DFT results

GaPN2O (Cm) by HSE06@PBE => theoretical direct band gap 5.606 eV
BaNiOSe (Cmcm) by PET-OMat-S (machine-learned potential) => bulk elastic modulus 47 GPa
NbW3CN3 (Cm) by DFT (PBEsol) => near-Fermi-level density of states (DOS, window half-width ≈ 0.2 eV) 0.344 states/eV per atom
Zr2Ti2Si3Ge (Pm) by PW91 => near-Fermi-level density of states (DOS, window half-width ≈ 0.2 eV) 0.366 states/eV per atom
Sc2InN3 (P-3m1), biaxially strained by +1.2% in the (0001) plane by DFT (PBEsol) => theoretical direct band gap 2.143 eV
Ta2VC3 (Immm), biaxially strained by -1.2% in the (100) plane by rVV10 => near-Fermi-level density of states (DOS, window half-width ≈ 0.2 eV) 0.428 states/eV per atom
Ga3PAs2 (I-4m2), lattice fixed to that of Al3PAs2 by PW91 => theoretical direct band gap 0.642 eV
PbAg4Sb2 (R-3m) by DFT (PBE) => near-Fermi-level density of states (DOS, window half-width ≈ 0.2 eV) 0.232 states/eV per atom
HfTi2NiSi4 (Pm), biaxially strained by +1.5% in the (100) plane by DFT (PBEsol) => near-Fermi-level density of states (DOS, window half-width ≈ 0.2 eV) 0.585 states/eV per atom, ΔE vs. the undeformed cell 4.482 meV per atom, average in-plane stress (σxx + σyy)/2 (tensile > 0) 3.319 GPa
Sn2SSe3 (P-3m1), biaxially strained by +3% in the (0001) plane by MACE-MPA-0+D3(BJ) (machine-learned potential) => ΔE vs. the undeformed cell 16.23 meV per atom, average in-plane stress (σxx + σyy)/2 (tensile > 0) 3.281 GPa
GaAlB2N4 (Cm), -3% uniaxial strain along [001] by DFT (PBEsol) => unit cell dimension a 10.48 Å, b 2.849 Å, c 4.864 Å, theoretical density 4.451 g/cm³, average distance from each atom to its closest neighbor 1.658 Å, shortest B nearest-neighbour distance 1.502 Å
LaGaPb (P63/mmc) by WC => near-Fermi-level density of states (DOS, window half-width ≈ 0.2 eV) 0.326 states/eV per atom